{"formula": "Al2 Ba1 O4(101) slab", "sg": "P212121", "case": "outermost layer O, subsurface 2 Al, from the bulk band edges", "xc": "DFT-HSE06", "ionisation energy [eV]": 7.67}
{"formula": "Ba1 F4 O1 V1(010) slab", "sg": "Fdd2", "case": "outermost layer F, subsurface OF, from the bulk band edges", "xc": "r²SCAN+U", "ionisation energy [eV]": 5.42}
{"formula": "Ga1 N1 O1 Zn1(010) slab", "sg": "Pmc21", "case": "outermost layer O, subsurface Ga, from the bulk band edges", "xc": "DFT-r2SCAN", "ionisation energy [eV]": 5.88}
{"formula": "C10H8N6Se2Zn", "sg": "Cmce", "case": "(130) surface, ending in H over H (out of HSe), C (out of C4H2N), C, CH (out of C4H2N), H, N, HSe, C3HN (out of C4H2N), N, C, C2H2N (out of C4H2N), H, N, Zn, N and HSe, from the bulk band edges", "xc": "DFT-HSE06", "ionisation energy [eV]": 5.96}
{"formula": "K6CoSe4", "sg": "P63mc", "case": "(10-10) surface, ending in K over 2 K, from the bulk band edges", "xc": "DFT-HSE06", "ionisation energy [eV]": 3.27}
{"formula": "Ir1 O6 Pt1 Sr2(110) slab", "sg": "C2/m", "case": "outermost layer Pt, subsurface O, from the bulk band edges", "xc": "DFT-HSE06", "ionisation energy [eV]": 5.13}
{"formula": "Cl1 O1 Sb1(010) slab", "sg": "P21/c", "case": "outermost layer Sb, subsurface O, from the bulk band edges", "xc": "DFT-HSE06", "ionisation energy [eV]": 6.90}
{"formula": "O6 P2 Pt1(101) slab", "sg": "Pmna", "case": "outermost layer half a layer of O, subsurface O and P, from the bulk band edges", "xc": "DFT-HSE06", "ionisation energy [eV]": 8.92}